First-principles data

HSE06-D3(BJ)//r2SCAN+rVV10 with a CCSD(T) cluster correction gives the etch step (*O)3Si(CH3) + HCl(g) → (*O)2SiCl(CH3) + *OH (HCl breaking the Si-O back bond) on amorphous SiO2 surface bearing 4.1 Si-CH3 groups per square nanometer (initial d(Si-O) = 1.61, 1.64, 1.66 Å and d(Si-C) = 1.84 Å at the reacting Si, 1.66 Å bond broken, cell area 1.45 nm²) (remark: not checked against measurements; one patch of a glass that a learned potential made; one site of one small amorphous model) an initial-state adsorption energy Ead (negative for binding) of -0.36 eV.

DFT-r2SCAN gives an O atom (bonded to 3 In; to 3 In and 1 Zn without the defect; 2.95 Å from the defect) at interstitial H (charge +1; as a hydroxyl; nearest metals In at 2.5 Å, Zn at 2.5 Å, Zn at 2.5 Å, Zn at 2.7 Å and In at 2.8 Å) in amorphous indium gallium zinc oxide with an atomic ratio of In:Ga:Zn = 1:1:4 (remark: not checked against measurements; a learned potential made the glass; includes a lasting rearrangement of the glass; without the cell's charged background, about 0.2 eV higher per unit of positive charge; with the core hole its sign may differ) an initial-state O 1s core-level binding energy shift relative to the O average in the defect-free film of -0.69 eV and an O 1s binding energy shift without final-state effects, relative to the same atom in the absence of the defect of -0.44 eV.

LC-ωPBE-D3(BJ)/SMD//B3LYP-D4 predicts that boron–fluorine bond rupture by water in [BF3–F]⁻(aq) (direct pathway with no adduct intermediate, in pure water, 3 extra water molecules treated explicitly) (remark: this method missed its lab check; the change with temperature is unreliable) has a log₁₀(k_TST/s⁻¹) per bond (pure H₂O, 80 °C) of -9.0 and a log₁₀(k_TST/s⁻¹) per bond (pure H₂O, 160 °C) of -5.7.

RPBE//r2SCAN+rVV10 gives the removal of one surface atom as H2O(g) on hydroxylated wurtzite ZnO(0001) carrying 5.6 μ-OH per nm², after 0.9 HF per nm² were adsorbed (1.08 nm² surface cell) (remark: not checked against measurements; a rebuilt layer, which a real surface needn't reach; an upper bound; the polar slab has an unscreened field) a lowest-energy removal cost among the sites examined, any ligands taken off the surface of 0.88 eV.

r2SCAN-D4//ωB97X-D3(BJ) predicts that the gas-phase dissociative electron attachment e⁻ + SiH3(tBu) → SiH3 + tBu⁻ (remark: not checked against measurements) has a thermodynamic threshold (T = 0 K) of 3.17 eV.

r2SCAN+rVV10 on r2SCAN geometries predicts that one impact of a neutral 35 eV Ar atom on (2×1)-reconstructed silicon (100) surface with one chlorine atom bonded to each dimer atom (incident along the normal, aimed at a point 0.1 Å from the highest Si atom, on a line that passes 0.75 Å from Cl 1.9 Å above the top and 0.10 Å from Si at the top, slab at 0 K) (remark: not checked against measurements; one trajectory, not a mean) has a reaction energy for initial slab + free projectile → relaxed slab + outgoing species at rest of 4.71 eV.

r2SCAN+rVV10 gives antipolar orthorhombic (Pbca) Hf0.5Zr0.5O2 with Sc on 6.25% of the cation sites, compensating vacancies on 1.56% of the O sites and uncompensated vacancies on 3.12% of the O sites (stress-free, one quasi-random Hf15Zr15Sc2O61 cell) an effective coordination of O atoms of 3.4 and a d_mean(O), bond length of 2.133 Å.

PBE0-D3(BJ)//ωB97X-D3(BJ) gives gaseous MnO(OH)2 (name: dihydroxooxomanganese) (remark: not checked against measurements; a ground state's spin is unsure) an AIE of 9.86 eV.

r2SCAN+rVV10 on r2SCAN geometries predicts that interstitial Ca in amorphous SiO2 (charge state 0, ground-state site in each structural model, averaged over models) (remark: not checked against measurements; a learned potential made the glass) has a formation energy with μ_Ca = E(bulk Ca) of -0.76 eV and a solution energy relative to an isolated Ca atom of -3.00 eV.

DFT-r2SCAN gives substitutional Tc in diamond (C) (most favourable atomic arrangement for each defect charge) an isotropic elastic dipole in charge state -1 with the Fermi level at the VBM (positive for lattice expansion) of 38.2 eV.

optB88-vdW//rev-vdW-DF2 gives the reaction Ru(EtCp)(dmpd)* + H* → Ru(EtCp)* + Hdmpd* on Ru(10-15) (Hdmpd: 2,4-dimethyl-1,3-pentadiene, dmpd: 2,4-dimethylpentadienyl) (remark: this method puts whole depositions too far uphill) a reaction energy relative to isolated adsorbed species, without coadsorbate interactions of -1.73 eV.

LAK + defect scattering theory gives substitutional O (O_Ru) in the off-centre configuration in tetragonal Al3 Ru2 in I4/mmm (remark: not checked against measurements) a Tr(Δρ0)/(3c) (c → 0) of 45.3 μΩ cm per at.%.

rev-vdW-DF2 gives cleavage of chlorine from surface-bound SiBrCl3, with SiBrCl2 and Cl both staying adsorbed, on tetragonal WSi2(112) terminated by silicon (remark: a lower path, on which other bonds change too, may exist) a TS Si···Cl distance (bond cleavage) of 2.59 Å, a magnitude of the imaginary vibrational wavenumber at the saddle point, slab kept rigid of 121 cm⁻¹, a Q_ads^TS (Bader, net) of -0.64 e and a zero-point energy contribution to the forward activation barrier of -0.05 eV.

a collision-limit estimate on ωB97M(2)//PBE0-D3(BJ) gives the gas-phase reaction GeHI3 → GeHI2 + I (remark: not checked against measurements) a log10 of the upper limit to the high-pressure-limit rate constant (s⁻¹) at 200 °C of -10.1, a log10 of the upper limit to the high-pressure-limit rate constant (s⁻¹) at 300 °C of -5.3 and a log10 of the upper limit to the high-pressure-limit rate constant (s⁻¹) at 400 °C of -1.9.

transition-state theory with Eckart tunneling on ωB97M-V//ωB97X-D3(BJ) predicts that the gas-phase reaction NH3 + SiF(OSiH3)3 → HF + Si(NH2)(OSiH3)3 (second reactant: a molecular model of a fluoride; surface modeled: silica) (remark: not checked against measurements) has a common logarithm of the limiting high-pressure reaction probability per collision at 100 °C of -17.9, a common logarithm of the limiting high-pressure reaction probability per collision at 200 °C of -15.2, a common logarithm of the limiting high-pressure reaction probability per collision at 300 °C of -13.4 and a common logarithm of the limiting high-pressure reaction probability per collision at 400 °C of -12.1.

transition-state theory on r2SCAN-D4//PBE0-D3(BJ) gives the gas-phase reaction AlH2(NEt2) → AlH2(NHEt) + C2H4 (remark: not checked against measurements) a log10 of the high-pressure-limit unimolecular rate constant k∞ in s⁻¹ at 200 °C of -19.2, a log10 of the high-pressure-limit unimolecular rate constant k∞ in s⁻¹ at 300 °C of -13.4 and a log10 of the high-pressure-limit unimolecular rate constant k∞ in s⁻¹ at 400 °C of -9.3.

rev-vdW-DF2 predicts that Ta2I10(s) → Ta2I10(g) (molecular lattice, sp. gr. P-1, primitive-cell Z = 1, hypothetical packing borrowed from the Nb congener) (remark: this method missed its lab check on differences between like compounds) has a ZPE correction to the sublimation energy of -1.6 kJ/mol.

DFT-r2SCAN gives a Ga atom (bonded to 5 O; to 4 O without the defect; 3.59 Å from the defect) at interstitial H (charge -1; as H on metal; nearest metals In at 1.9 Å, In at 1.9 Å, Ga at 3.2 Å, Ga at 3.2 Å and Zn at 3.3 Å) in low-density non-crystalline InGaZnO4 (mass density 4.75 g/cm³) (remark: not checked against measurements; a learned potential made the glass; usually not the lowest form at this charge; includes a lasting rearrangement of the glass; without the cell's charged background, about 0.2 eV higher per unit of positive charge; with the core hole its sign may differ) an initial-state Ga 1s core-level binding energy shift relative to the Ga average in the defect-free film of -0.46 eV and a Ga 1s binding energy shift without final-state effects, relative to the same atom in the absence of the defect of -0.51 eV.

HISS predicts that Ti_In + H near the interface of amorphous HfO2 on amorphous In3GaZn2O8 (in the amorphous In3GaZn2O8, 3.1 Å away from interface 1) (remark: one site in one model; not checked against measurements) has a H binding energy with EF at the valence band edge of a-In3GaZn2O8 (free-atom reference, positive = bound) of 5.39 eV, a H binding energy with EF at midgap of a-In3GaZn2O8 (free-atom reference, positive = bound) of 3.79 eV and an Eb(H) at EF = EC of a-In3GaZn2O8 (vs. free H atom, Eb > 0 means bound) of 2.20 eV.

BEEF-vdW on rescaled rev-vdW-DF2 geometries predicts that substitutional O on the Ti site 1.0 Å below the Si-terminated C49-TiSi2(021) surface (axes a < c < b, O relaxes off the site) (remark: the same calculation in rev-vdW-DF2 missed its lab check on pure metals; the real surface would probably be partly covered by its own adatoms) has a substitutional formation energy E_f (μ_O from gaseous H2O minus H2, μ_Ti from bulk solid Ti) of 1.90 eV and an E_seg (vs. equivalent site 4.5 Å deep, negative when this site is preferred) of -1.73 eV.

PBEsol (partly with r2SCAN force constants) + T-matrix and Boltzmann transport gives a Ga dopant on a B site in zinc-blende BP in F-43m (charge state 0, defect concentration 1×10²⁰ cm⁻³, T = 300 K, within the RTA) (remark: the same calculation in r2SCAN missed its lab check) a 50% accumulation frequency of the lattice thermal conductivity of 3.2 THz and a MFP below which phonons contribute 50% of the lattice thermal conductivity of 360 nm.

r2SCAN+rVV10 predicts that wurtzite Al0.75Sc0.25N with B on 2.08% of the cation sites (stress-free, one quasi-random Al35Sc12BN48 cell) has a mean Born effective charge of aluminum at right angles to the c axis of 2.60 e, a mean Z*∥(Al), parallel to c of 2.75 e, a mean Born effective charge of scandium at right angles to the c axis of 3.00 e, a mean Z*∥(Sc), parallel to c of 3.24 e, a mean Born effective charge of boron at right angles to the c axis of 2.61 e and a mean Z*∥(B), parallel to c of 2.36 e.

transition-state theory on CCSD(T)//PBE0-D3(BJ) gives the gas-phase reaction P(NEtMe)3 → P(NHMe)(NEtMe)2 + C2H4 (remark: not checked against measurements) a log10 of the high-pressure-limit unimolecular rate constant k∞ in s⁻¹ at 200 °C of -17.3, a log10 of the high-pressure-limit unimolecular rate constant k∞ in s⁻¹ at 300 °C of -12.0 and a log10 of the high-pressure-limit unimolecular rate constant k∞ in s⁻¹ at 400 °C of -8.2.

r2SCAN+rVV10 gives a free-standing (010)-oriented film of polar orthorhombic HfO2 (Pmn21, 8 cation layers thick) (indexed with a = 3.4 Å, b = 5.1 Å, c = 3.8 Å, no adsorbates) (remark: not checked against measurements; it may have no barrier to the lower form; only metastable) an interlayer spacing between cation layers 1 and 2 (numbered from the surface, averaged over both faces) of 2.458 Å, an interlayer spacing between cation layers 2 and 3 (numbered from the surface, averaged over both faces) of 2.766 Å, an interlayer spacing between cation layers 3 and 4 (numbered from the surface, averaged over both faces) of 2.441 Å and an interlayer spacing between cation layers 4 and 5 (numbered from the surface, averaged over both faces) of 2.700 Å.

transition-state theory on optB88-vdW//r2SCAN+rVV10 gives the reaction O-H* + Hf(NMe2)4 → O-Hf(NMe2)3* + HNMe2 (Hf(NMe2)4 = tetrakis(dimethylamido)hafnium) at a full inhibitor layer of acetylacetone (enol) (bound by Hacac + OH* → C5H7O2* + H2O; 2.8 per nm²) on wurtzite CoO(0001) with 5.7 bridging OH per nm² (a model of cobalt's native oxide) (1.40 nm² cell, gas at 10 Pa) (remark: not checked against measurements; from a constrained structure, not a true saddle; the true top may be higher; this method nearly closes the oxide's gap; with estimated vibrations) a log10(net TOF / s⁻¹) at 150 °C, without competing reactions of -12.9, a log10(net TOF / s⁻¹) at 250 °C, without competing reactions of -11.5 and a log10(net TOF / s⁻¹) at 350 °C, without competing reactions of -10.5.

PBE0-D3(BJ)/SMD//B3LYP-D4 gives the aqueous oxidation of the Si-Si bond of SiF-Si under the dimer of a nine-atom cage cut from Si(100) and capped with H (a cluster model of silicon) by peracetic acid (3 extra explicit H2O, [etchant] = 1 M, multistep oxidation pathway) (remark: this method missed its lab check) a free energy of the pre-reaction complex with respect to the isolated reactants at 25 °C of 29.4 kJ/mol, a free energy of TS1 (Si–O formation with H transfer) relative to the isolated reactants at 25 °C of 66.1 kJ/mol, a Gibbs energy of the addition intermediate at 25 °C measured from the isolated reactants of 62.8 kJ/mol, a G(TS2) − G(separated reactants) for Si–O bond making, Si–Si and O–O bond breaking and H transfer at 25 °C of 67.7 kJ/mol and a Gibbs free energy of the product complex relative to the separated reactants at 25 °C of -463.9 kJ/mol.

scalar-relativistic ωB97M-V predicts that the selenium–rubidium neutral-atom pair in isolation (lowest state identified, spin-unrestricted SCF) (remark: unlike r2SCAN's) has a number of spin-up minus spin-down electrons with the atoms 0.4 Å apart of 1.

r2SCAN-D4//PBE0-D3(BJ) gives the gas-phase reaction PH2(NEtMe) → PH + HNEtMe (remark: not checked against measurements; the products need a change of spin) a ΔH‡_298K for a single step of 199.2 kJ/mol.

r2SCAN+rVV10 predicts that the reaction Ga (adatom) + In (top layer) → Ga (top layer) + In (adatom) (incorporation of an adatom) on clean InP(110) (1.47 nm² cell) (remark: not checked against measurements) has an incorporation energy (negative if favourable) of -0.63 eV.

RPBE on r2SCAN+rVV10 geometries gives a shorted capacitor of polar (Pca21) Hf0.5Zr0.5O2 (111) between Ru(0001) electrodes (6 cation planes thick, ordered alloy, hcp Ru strained to fit the film, abrupt single-domain model, polarization counted from cubic fluorite, with Ta in place of all the outermost cations and 1/2 O added for each outermost cation at its top interface, polarized toward the top interface) (remark: the same calculation in HSE06 missed its lab check; the film became distorted at an interface) an n-type SBH (polarization away from the interface) of 1.53 eV, an EC − EF at the interface that the polarisation points towards of 1.14 eV, a depth of the valence-band maximum below the electrode Fermi level (P away from the interface) of 2.59 eV and a Φp (P pointing toward the interface) of 2.98 eV.

r2SCAN on r2SCAN+rVV10 geometries gives the reaction Si-N + HF → Si-F + H-N of one molecule with one Si-N bond in Si-rich a-SiN:H with 13 at.% H (Si52N56H16 model) (single representative site, d(Si–N) = 1.75 Å, attacked Si coordination: 1 H + 3 N, leaving N coordination: 3 Si, ∠Si–N–Si = 108° and 125° to the breaking bond) (remark: not checked against measurements; the glass is a bond-switching model) an encounter complex energy relative to the infinitely separated molecule and glass of -0.37 eV.

ωB97M-V without VV10//ωB97X-D3(BJ) predicts that gaseous InCl2(OCH2CF3) (name: dichloro(2,2,2-trifluoroethoxo)indium) has a dipole moment of 1.76 D.